Computed values

polar Pca2₁ phase of HfO2 with 6.25 cat.% Y and compensating vacancies on 1.56% of O sites, (111)-oriented film, ε = 0% (biaxial), one Hf30Y2O63 special quasirandom structure, monodomain, x1 along the long cell axis, x3 along P referenced to fluorite | r2SCAN+rVV10 (remark: not checked against measurements) | elastic constant C44: 92 GPa | elastic constant C55: 86 GPa | elastic constant C66: 125 GPa
noncentrosymmetric orthorhombic Pca2₁ polymorph of HfO2, ε_biax = 0%, (011) film, monodomain, axes: 1 long, 3 along P (P = 0 in fluorite) | r2SCAN (remark: not checked against measurements) | elastic constant C44: 98 GPa | elastic constant C55: 94 GPa | elastic constant C66: 138 GPa
Si-doped, O-deficient polar orthorhombic Pca2_1 HfO2 with Si on 3.12% of cation sites and uncompensated vacancies on 3.12% of O sites, at zero stress, single quasirandom Hf31SiO62 supercell without domain walls, tensor axes: 1 long axis, 3 along P (P = 0 in fluorite) | LDA (remark: not checked against measurements) | elastic constant C44: 94 GPa | elastic constant C55: 94 GPa | elastic constant C66: 134 GPa
cerium-doped ZrO2 in the polar Pca2_1 phase, Ce on 6.25% of cation sites, at zero stress, single quasirandom Zr30Ce2O64 supercell without domain walls, tensor axes: 1 long axis, 3 along P (P = 0 in fluorite) | r2SCAN+rVV10 (remark: not checked against measurements) | elastic constant C44: 85 GPa | elastic constant C55: 84 GPa | elastic constant C66: 119 GPa
polar orthorhombic (Pca21) ZrO2 with La on 6.25% of the cation sites and Nb on 6.25% of the cation sites, (001) film at +2% biaxial strain, one quasi-random Zr28La2Nb2O64 cell, single domain, axis 1 the long one and 3 along the polarization as counted from fluorite | PBEsol (remark: not checked against measurements) | elastic constant C44: 70 GPa | elastic constant C55: 51 GPa | elastic constant C66: 82 GPa
polar Pca2₁ phase of Hf0.5Zr0.5O2 with 18.8 cat.% Sc and compensating vacancies on 4.69% of O sites, at zero stress, single quasirandom Hf13Zr13Sc6O61 supercell without domain walls, tensor axes: 1 long axis, 3 along P (P = 0 in fluorite) | HSE06 (remark: not checked against measurements; the polar phase is strongly distorted; a more distorted form of the stress-free polar phase is lower) | elastic constant C44: 58 GPa | elastic constant C55: 43 GPa | elastic constant C66: 77 GPa
polar orthorhombic (Pca21) ZrO2 with Gd on 6.25% of the cation sites and F on 3.12% of the anion sites, stress-free, one quasi-random Zr30Gd2O62F2 cell, single domain, axis 1 the long one and 3 along the polarization as counted from fluorite | LDA (remark: not checked against measurements) | elastic constant C44: 82 GPa | elastic constant C55: 86 GPa | elastic constant C66: 121 GPa
orthorhombic Pca2_1 HfO2 with Y and Si on 6.25% and 3.12% of the cation sites and compensating V_O on 1.56% of the O sites, at zero stress, single quasirandom Hf29Y2SiO63 supercell without domain walls, tensor axes: 1 long axis, 3 along P (P = 0 in fluorite) | LDA (remark: not checked against measurements) | elastic constant C44: 75 GPa | elastic constant C55: 77 GPa | elastic constant C66: 119 GPa
polar orthorhombic (Pca21) ZrO2 with Ti on 6.25% of the cation sites, (001) film at 0% biaxial strain, one quasi-random Zr30Ti2O64 cell, single domain, axis 1 the long one and 3 along the polarization as counted from fluorite | r2SCAN+rVV10 (remark: not checked against measurements) | elastic constant C44: 83 GPa | elastic constant C55: 77 GPa | elastic constant C66: 120 GPa
polar Pca2₁ phase of HfO2 with 6.25 cat.% La and compensating vacancies on 1.56% of O sites, (001)-oriented film, ε = +2% (biaxial), one Hf30La2O63 special quasirandom structure, monodomain, x1 along the long cell axis, x3 along P referenced to fluorite | PBEsol (remark: not checked against measurements) | elastic constant C44: 80 GPa | elastic constant C55: 56 GPa | elastic constant C66: 91 GPa
polar orthorhombic (Pca21) Hf0.5Zr0.5O2 with Sr on 6.25% of the cation sites and compensating vacancies on 3.12% of the O sites, stress-free, one quasi-random Hf15Zr15Sr2O62 cell, single domain, axis 1 the long one and 3 along the polarization as counted from fluorite | HSE06 (remark: not checked against measurements) | elastic constant C44: 87 GPa | elastic constant C55: 69 GPa | elastic constant C66: 99 GPa
polar Pca2₁ phase of Hf0.5Zr0.5O2 with 6.25 cat.% Cr and compensating vacancies on 1.56% of O sites, at zero stress, single quasirandom Hf15Zr15Cr2O63 supercell without domain walls, tensor axes: 1 long axis, 3 along P (P = 0 in fluorite) | PBEsol (remark: not checked against measurements) | elastic constant C44: 81 GPa | elastic constant C55: 73 GPa | elastic constant C66: 117 GPa
polar Pca2₁ phase of Hf0.5Zr0.5O2 with 6.25 cat.% Er and compensating vacancies on 1.56% of O sites, (001)-oriented film, ε = +2% (biaxial), one Hf15Zr15Er2O63 special quasirandom structure, monodomain, x1 along the long cell axis, x3 along P referenced to fluorite | r2SCAN+rVV10 (remark: not checked against measurements) | elastic constant C44: 82 GPa | elastic constant C55: 65 GPa | elastic constant C66: 98 GPa
polar orthorhombic (Pca21) Hf0.5Zr0.5O2 with Ca on 3.12% of the cation sites and compensating vacancies on 1.56% of the O sites, (111) film at -1% biaxial strain, one quasi-random Zr16Hf15CaO63 cell, single domain, axis 1 the long one and 3 along the polarization as counted from fluorite | r2SCAN+rVV10 (remark: not checked against measurements) | elastic constant C44: 90 GPa | elastic constant C55: 89 GPa | elastic constant C66: 125 GPa
polar orthorhombic (Pca21) Hf0.5Zr0.5O2 with Y on 3.12% of the cation sites and Ta on 3.12% of the cation sites, stress-free, one quasi-random Hf15Zr15YTaO64 cell, single domain, axis 1 the long one and 3 along the polarization as counted from fluorite | PBEsol (remark: not checked against measurements) | elastic constant C44: 85 GPa | elastic constant C55: 87 GPa | elastic constant C66: 126 GPa
Al,Ta-codoped polar orthorhombic ZrO2 (Pca2₁) with 12.5% Al and 12.5% Ta on the cation sites, at zero stress, single quasirandom Zr24Al4Ta4O64 supercell without domain walls, tensor axes: 1 long axis, 3 along P (P = 0 in fluorite) | r2SCAN (remark: not checked against measurements) | elastic constant C44: 70 GPa | elastic constant C55: 34 GPa | elastic constant C66: 77 GPa
polar orthorhombic (Pca21) HfO2 with uncompensated vacancies on 1.56% of the O sites, (111) film at 0% biaxial strain, Hf32O63 cell, single domain, axis 1 the long one and 3 along the polarization as counted from fluorite | LDA (remark: not checked against measurements) | elastic constant C44: 96 GPa | elastic constant C55: 102 GPa | elastic constant C66: 145 GPa
polar Pca2₁ phase of ZrO2 with 12.5 cat.% Y and compensating vacancies on 3.12% of O sites, (001)-oriented film, ε = +2% (biaxial), one Zr28Y4O62 special quasirandom structure, monodomain, x1 along the long cell axis, x3 along P referenced to fluorite | r2SCAN+rVV10 (remark: not checked against measurements; a more distorted form of the stress-free polar phase is lower) | elastic constant C44: 70 GPa | elastic constant C55: 57 GPa | elastic constant C66: 84 GPa
polar orthorhombic (Pca21) Hf0.5Zr0.5O2 with Mg on 6.25% of the cation sites and compensating vacancies on 3.12% of the O sites, (111) film at 0% biaxial strain, one quasi-random Hf15Zr15Mg2O62 cell, single domain, axis 1 the long one and 3 along the polarization as counted from fluorite | r2SCAN+rVV10 (remark: not checked against measurements) | elastic constant C44: 76 GPa | elastic constant C55: 78 GPa | elastic constant C66: 103 GPa
polar orthorhombic (Pca21) ZrO2, (111) film at -3% biaxial strain, single domain, axis 1 the long one and 3 along the polarization as counted from fluorite | LDA (remark: not checked against measurements) | elastic constant C44: 91 GPa | elastic constant C55: 105 GPa | elastic constant C66: 143 GPa
polar Pca2₁ phase of Hf0.5Zr0.5O2 with 6.25 cat.% Gd and compensating vacancies on 1.56% of O sites, (001)-oriented film, ε = -3% (biaxial), one Hf15Zr15Gd2O63 special quasirandom structure, monodomain, x1 along the long cell axis, x3 along P referenced to fluorite | LDA (remark: not checked against measurements) | elastic constant C44: 87 GPa | elastic constant C55: 94 GPa | elastic constant C66: 139 GPa
orthorhombic Pca2_1 Hf0.5Zr0.5O2 with Y and Gd on 3.12% and 3.12% of the cation sites and compensating V_O on 1.56% of the O sites, at zero stress, single quasirandom Hf15Zr15YGdO63 supercell without domain walls, tensor axes: 1 long axis, 3 along P (P = 0 in fluorite) | LDA (remark: not checked against measurements) | elastic constant C44: 86 GPa | elastic constant C55: 85 GPa | elastic constant C66: 121 GPa
polar orthorhombic (Pca21) HfO2 with La on 12.5% of the cation sites and W on 6.25% of the cation sites, stress-free, one quasi-random Hf26La4W2O64 cell, single domain, axis 1 the long one and 3 along the polarization as counted from fluorite | r2SCAN (remark: not checked against measurements) | elastic constant C44: 75 GPa | elastic constant C55: 57 GPa | elastic constant C66: 92 GPa
polar Pca2₁ phase of ZrO2 with 3.12 cat.% Ca and compensating vacancies on 1.56% of O sites, (111)-oriented film, ε = -3% (biaxial), one Zr31CaO63 special quasirandom structure, monodomain, x1 along the long cell axis, x3 along P referenced to fluorite | PBEsol (remark: not checked against measurements) | elastic constant C44: 78 GPa | elastic constant C55: 78 GPa | elastic constant C66: 111 GPa
titanium-doped HfO2 in the polar Pca2_1 phase, Ti on 12.5% of cation sites, (001)-oriented film, ε = +2% (biaxial), one Hf28Ti4O64 special quasirandom structure, monodomain, x1 along the long cell axis, x3 along P referenced to fluorite | LDA (remark: not checked against measurements) | elastic constant C44: 83 GPa | elastic constant C55: 63 GPa | elastic constant C66: 110 GPa
carbon-doped HfO2 in the polar Pca2_1 phase, C on 6.25% of cation sites, at zero stress, single quasirandom Hf30C2O64 supercell without domain walls, tensor axes: 1 long axis, 3 along P (P = 0 in fluorite) | r2SCAN (remark: not checked against measurements) | elastic constant C44: 81 GPa | elastic constant C55: 76 GPa | elastic constant C66: 111 GPa
Sn-doped, O-deficient polar orthorhombic Pca2_1 HfO2 with Sn on 6.25% of cation sites and uncompensated vacancies on 3.12% of O sites, at zero stress, single quasirandom Hf30Sn2O62 supercell without domain walls, tensor axes: 1 long axis, 3 along P (P = 0 in fluorite) | r2SCAN+rVV10 (remark: not checked against measurements) | elastic constant C44: 89 GPa | elastic constant C55: 90 GPa | elastic constant C66: 117 GPa
polar Pca2₁ phase of Hf0.5Zr0.5O2 with 6.25 cat.% Y and compensating vacancies on 1.56% of O sites, (001)-oriented film, ε = +1% (biaxial), one Hf15Zr15Y2O63 special quasirandom structure, monodomain, x1 along the long cell axis, x3 along P referenced to fluorite | PBEsol (remark: not checked against measurements) | elastic constant C44: 79 GPa | elastic constant C55: 71 GPa | elastic constant C66: 103 GPa
Y,Ta-codoped polar orthorhombic HfO2 (Pca2₁) with 6.25% Y and 6.25% Ta on the cation sites, at zero stress, single quasirandom Hf28Y2Ta2O64 supercell without domain walls, tensor axes: 1 long axis, 3 along P (P = 0 in fluorite) | r2SCAN (remark: not checked against measurements) | elastic constant C44: 94 GPa | elastic constant C55: 89 GPa | elastic constant C66: 131 GPa
polar orthorhombic (Pca21) HfO2 with Mn on 6.25% of the cation sites and compensating vacancies on 3.12% of the O sites, stress-free, one quasi-random Hf30Mn2O62 cell, single domain, axis 1 the long one and 3 along the polarization as counted from fluorite | r2SCAN+rVV10 (remark: not checked against measurements) | elastic constant C44: 85 GPa | elastic constant C55: 83 GPa | elastic constant C66: 118 GPa
polar Pca2₁ phase of ZrO2 with 3.12 cat.% Mn and compensating vacancies on 1.56% of O sites, at zero stress, single quasirandom Zr31MnO63 supercell without domain walls, tensor axes: 1 long axis, 3 along P (P = 0 in fluorite) | r2SCAN+rVV10 (remark: not checked against measurements) | elastic constant C44: 81 GPa | elastic constant C55: 81 GPa | elastic constant C66: 115 GPa
noncentrosymmetric orthorhombic Pca2₁ polymorph of Hf0.5Zr0.5O2, (111)-oriented film, ε = -3% (biaxial), one Hf16Zr16O64 special quasirandom structure, monodomain, x1 along the long cell axis, x3 along P referenced to fluorite | r2SCAN+rVV10 (remark: not checked against measurements) | elastic constant C44: 97 GPa | elastic constant C55: 107 GPa | elastic constant C66: 147 GPa